First-principles data

compound  symmetry  system  functional  remark  result
Co7Ti4Ge3Si3  R3m, #160  at p = 8 GPa  PBEsol  -  density of states N(E) averaged over approximately EF ± 0.4 eV 0.726 states/eV per atom
VTiSi  R3m, #160  at p = 12 GPa  LDA  -  density of states N(E) averaged over approximately EF ± 0.4 eV 0.887 states/eV per atom
Nb2TiWS8  Cm  -  PBEsol  -  density of states N(E) averaged over approximately EF ± 0.4 eV 0.372 states/eV per atom
NiCo3Si8  Cmmm, #65  at p = 5 GPa  revTPSS  -  density of states N(E) averaged over approximately EF ± 0.4 eV 0.246 states/eV per atom
MoTaN2  P-6, #174  -  RPBE  -  density of states N(E) averaged over approximately EF ± 0.4 eV 0.457 states/eV per atom
Mo3SnS8  Imm2, #44  -  LDA  -  density of states N(E) averaged over approximately EF ± 0.4 eV 0.227 states/eV per atom
VCuSeTe  Pmm2, #25  -  LDA  -  density of states N(E) averaged over approximately EF ± 0.4 eV 0.963 states/eV per atom; largest local spin magnetic moment μ_spin 0.001 Bohr magnetons
NbIr2TiO8  Cmmm, #65  at p = 4 GPa  revPBE  -  density of states N(E) averaged over approximately EF ± 0.4 eV 0.337 states/eV per atom
In8CuAg3  C222, #21  -4.5% isotropic strain within the (001) plane  PBE  doubtful  density of states N(E) averaged over approximately EF ± 0.4 eV 0.366 states/eV per atom; strain-induced change in total energy 41.59 meV/atom
LiAg3O2  Pn-3m  on the lattice of Na3LiO2  LDA  -  density of states N(E) averaged over approximately EF ± 0.4 eV 0.520 states/eV per atom
ReMoW2S8  P-6m2, #187  -2% isotropic strain within the (0001) plane  GFN1-xTB (tight binding)  -  density of states N(E) averaged over approximately EF ± 0.4 eV 0.304 states/eV per atom
Mo2WTaSe8  Pmm2, #25  +1.12% shear deformation between [100] and [001]  GFN1-xTB (tight binding)  -  density of states N(E) averaged over approximately EF ± 0.4 eV 0.304 states/eV per atom; strain-induced change in total energy 0.444 meV/atom; shear stress component 0.669 GPa
Cu3Se2Te  P3m1, #156  +2% isotropic strain within the (0001) plane  PBE  -  density of states N(E) averaged over approximately EF ± 0.4 eV 0.363 states/eV per atom
Ru3WO8  P2/m, #10  +1.5% isotropic strain within the (001) plane  optB86b-vdW  doubtful: the average over energy may be far from the value at the Fermi level itself, and can even change the other way  density of states N(E) averaged over approximately EF ± 0.4 eV 0.632 states/eV per atom
WTi3O8  P2/m  -  TPSS  doubtful  density of states N(E) averaged over approximately EF ± 0.4 eV 0.392 states/eV per atom
SiSn  Cm  -  LDA  doubtful  density of states N(E) averaged over approximately EF ± 0.4 eV 0.437 states/eV per atom